Computed values

compound; space group; method; result
AgCuZnGeTe4; I-4; r2SCAN+rVV10; energy of formation -0.18 eV/atom
Ga31WSb24As8; Cm, No. 8; r2SCAN+rVV10; volume 26.9 Å³/atom